Calculated properties

When a (100)-oriented surface of Sr2Pt2Al3 (space group C2/m) (14.6-Å-thick slab) is calculated with r2SCAN+SOC, the DOS within ~0.2 eV of EF is 0.478 states/eV per atom.

We ran PBEsol on BaMgGa3 (space group I-4m2) and found that its DOS within ~0.2 eV of EF is 0.353 states/eV per atom, its arithmetic mean of the Voigt and Reuss shear moduli is 32.30 GPa, its Young's modulus (Voigt–Reuss–Hill average) is 78.98 GPa, its elastic stiffness coefficient c11 is 76.33 GPa, its elastic stiffness coefficient c12 is 34.51 GPa and its elastic stiffness coefficient c13 is 31.98 GPa.

When a (010)-oriented surface of HfNb2TiO8 (space group Imm2) (10.1-Å-thick slab) is calculated with r2SCAN+rVV10, the DOS within ~0.2 eV of EF is 0.349 states/eV per atom.

When a (110)-oriented surface of MgZrPd2 (space group P4/mmm) (6.8-Å-thick slab) is calculated with HSEsol, the DOS within ~0.2 eV of EF is 0.393 states/eV per atom.

We ran TM on a (11-20) surface slab of LaAgPb (~7 Å thick) and found that its DOS within ~0.2 eV of EF is 0.809 states/eV per atom.

We ran PBEsol on a (110) surface slab of MoMn2Al (~8 Å thick) and found that its DOS within ~0.2 eV of EF is 0.823 states/eV per atom, its spin polarisation in the vicinity of the Fermi level is -33.59 % and its largest on-site spin moment is 1.934 μ_B.

We ran TM on Ir2Sn3 (space group C2/c) and found that its DOS within ~0.2 eV of EF is 0.378 states/eV per atom.

When a (100)-oriented surface of ZrCoSi3 (space group Cmmm) (7.6-Å-thick slab) is calculated with LDA, the DOS within ~0.2 eV of EF is 0.668 states/eV per atom.

We ran r2SCAN on the (101) surface of CoAuSn4 (space group P4/mmm) (14.8 Å film) and found that its DOS within ~0.2 eV of EF is 0.514 states/eV per atom.

We ran HSE06 on a (110)-oriented surface of Ca2BiAs (space group P4/mmm) (10.0-Å-thick slab) (remark: doubtful) and found that its DOS within ~0.2 eV of EF is 0.642 states/eV per atom.

We ran HSE06 on a (110)-oriented surface of IrGaGe2 (space group Cmcm) (7.1-Å-thick slab) and found that its DOS within ~0.2 eV of EF is 0.272 states/eV per atom.

When the (110) surface of HfNb2Mo (space group P4/mmm) (9.1 Å film) is calculated with PBEsol, the DOS within ~0.2 eV of EF is 1.017 states/eV per atom.